Simulation summary

compound & system & theory & remark & result \\
\hline
a-HfO$_2$–crystalline Hf$_3$YC$_4$ interface, interfacial oxygen 4.5 nm⁻² & - & r²SCAN & a learned potential made the glass & Φ$_m$ of the separated electrode 4.545 eV \\
tetragonal CuAl$_2$(110)/SiC(110) (F$\bar{4}$3m) & - & r²SCAN+rVV10 & - & minimum atom–atom distance between film and substrate 1.97 angstrom; dipole potential step across the interface -0.50 eV \\
AlAs$_{1-x}$P$_x$ (x = 0.0625)–In$_{0.125}$Al$_{0.875}$As$_{0.375}$P$_{0.625}$ heterointerface, strained to GaAs (001) & - & HSE06 + SOC & - & conduction-band edge of the second layer above that of the first layer -0.140 eV; valence-band edge of the first layer above that of the second layer 0.108 eV; calculated energy gap of the first layer 1.987 eV; calculated energy gap of the second layer 1.955 eV \\
R-3m B6O(0001) on P2/c InNbO4(010) & - & r²SCAN+rVV10 with HSE06 band edges & - & valence-band edge of the film above that of the substrate 1.71 eV; conduction-band edge of the film above that of the substrate -0.36 eV \\
Fm-3m Ac(100) on P63mc BeO(10-10) & - & r²SCAN+rVV10 with HSE06 band edges & this method failed a lab check: a barrier's change between two metals on one substrate & Schottky barrier to the conduction band 3.86 eV; Schottky barrier to the valence band 5.74 eV \\
Hf3Ba on amorphous ZrO2 & - & r²SCAN with HSE06 band edges & a learned potential made the glass; doubtful & Schottky barrier to the valence band 4.34 eV \\
cubic CuCl(110) deposited on cubic ZnS(110) & - & r²SCAN+rVV10 with HSE06 band edges & not checked against measurements & valence-band edge of the film above that of the substrate 0.91 eV; conduction-band edge of the film above that of the substrate -0.13 eV \\
RuAl(110) on LaOBr(001) (matlockite structure) & - & r²SCAN+rVV10 & this method failed a lab check: a work of adhesion's change between two substrates & work of separation W$_{sep}$ 0.49 J/m^2; min(W$_{sep}$, 2γ_metal) 0.49 J/m^2; contact angle θ 145 degrees \\
Pnma YAlO3(110) on P63/mmc Ti(0001), which rearranged & - & r²SCAN+rVV10 & an idealized interface; this method failed its lab check & inverse interfacial capacitance density at fixed ionic positions -1.4 m²/F; interface contribution to EOT (frozen ions) -0.5 angstrom \\
tetragonal BaHfN$_2$(001) deposited on tetragonal AgAlS$_2$(101) & - & r²SCAN+rVV10 with HSE06 band edges & - & valence-band edge of the film above that of the substrate 1.76 eV; conduction-band edge of the film above that of the substrate 0.71 eV \\
As in place of Si at the interface of C49-TiSi2(010) on Si(001) & 1.69×10¹⁴ per cm² & r²SCAN & the contact is strongly strained; an idealized interface; this method failed its lab check & energy difference ΔE for Si-site substitution in bulk-like Si, measured from the main interface site 1.45 eV; energy at the substitutional site in the sixth Si atomic layer relative to the main interface site 1.31 eV; energy at the substitutional site in the third Si atomic layer relative to the main interface site 1.03 eV; site energy w.r.t. the main interface site (substitutional, 1st Si atomic layer) 0.59 eV; substitutional site energy on the Si site in the first atomic layer of C49-TiSi$_2$, relative to the main interface site 0.00 eV; site energy of the impurity at a bulk Si lattice site in C49-TiSi$_2$ with respect to the main interface site 1.40 eV \\
La$_x$Y$_{1-x}$ScO$_3$ (x = 0.5)–SrZr$_x$Sn$_{1-x}$O$_3$ (x = 0.5) heterointerface, strained to SrZr$_{0.5}$Sn$_{0.5}$O$_3$ (001) & - & a dielectric-dependent hybrid + SOC & this method failed a lab check: barrier for electrons & conduction-band edge of the second layer above that of the first layer -0.152 eV \\
1L-PtSeS/1L-ZrS$_2$ & - & r²SCAN+rVV10 with HSE06 band edges & - & conduction-band edge of the top layer above that of the bottom layer 0.378 eV \\
1L-MoTeS/1L-CdI$_2$ & - & r²SCAN+rVV10 with HSE06 band edges & - & conduction-band edge of the top layer above that of the bottom layer -1.174 eV \\
Fd-3m NdPt2(110) on P42/mnm RuO2(100) & - & r²SCAN+rVV10 & - & work of separation W$_{sep}$ 3.09 J/m^2; minimum atom–atom distance between film and substrate 2.09 angstrom; work function difference (film minus the substrate) -2.81 eV \\
orthorhombic Pd$_3$Te$_2$(010)/cubic TiNiSn(110) interface & - & r²SCAN+rVV10 with HSE06 band edges & this method failed a lab check: a barrier's change between two metals on one substrate & Schottky barrier to the conduction band 0.00 eV; Schottky barrier to the valence band 0.60 eV \\
P-3m1 PtSe2(0001) on P21/c ZrO2(110) & - & r²SCAN+rVV10 with HSE06 band edges & this method failed a lab check: a barrier's change between two metals on one substrate & Schottky barrier to the conduction band 3.33 eV; Schottky barrier to the valence band 1.88 eV \\
ZnTe(001) covered by V & - & r²SCAN with HSE06 band edges & this method failed a lab check: a barrier's change between two contacts on one III–V crystal; this method failed a lab check: a barrier's change between two nitrides or other such compounds on Si or Ge & Schottky barrier to the conduction band 1.31 eV; Schottky barrier to the valence band 0.65 eV \\
I-4 Zr3Te(110) on P4/nmm SnO(001) & - & r²SCAN+rVV10 & - & minimum atom–atom distance between film and substrate 1.96 angstrom; dipole potential step across the interface -0.67 eV \\
tetragonal CuGaS$_2$(110) deposited on cubic CuCl(110) & - & r²SCAN+rVV10 with HSE06 band edges & this method missed its lab check & valence-band edge of the film above that of the substrate -0.03 eV; conduction-band edge of the film above that of the substrate -0.21 eV \\
Be on 3C-SiC(001) & - & r²SCAN & - & interfacial energy per unit area (γ$_{int}$) 2.01 J/m^2 \\
baddeleyite-structured ZrO$_2$($\bar{1}$11)/Au(001) interface & - & r²SCAN+rVV10 & - & interfacial distance 1.95 angstrom \\
a-Hf$_{0.8}$Mg$_{0.2}$O$_{1.31}$N$_{0.33}$ gate dielectric on GaN & - & r²SCAN with hybrid band edges & a learned potential made the glass & valence band offset (VBO, barrier for holes) 0.222 eV \\
Sb in place of Si at the interface of β-Si3N4 on Si(111) & 1.95×10¹⁴ per cm² & r²SCAN & a nearly equal site gives another shift; an idealized interface; this method failed its lab check & energy difference ΔE for Si-site substitution in bulk-like Si, measured from the main interface site 0.45 eV; energy at the substitutional site in the sixth Si atomic layer relative to the main interface site 0.43 eV; energy at the substitutional site in the third Si atomic layer relative to the main interface site 0.00 eV; relative energy (Si site in the 2nd Si atomic layer vs. main interface site) 0.37 eV; site energy w.r.t. the main interface site (substitutional, 1st Si atomic layer) 0.08 eV; E$_{bulk}$ − E$_{interface}$ for a substitutional dopant on the Si site of β-Si$_3$N$_4$, with E$_{interface}$ taken at the main interface site 6.02 eV \\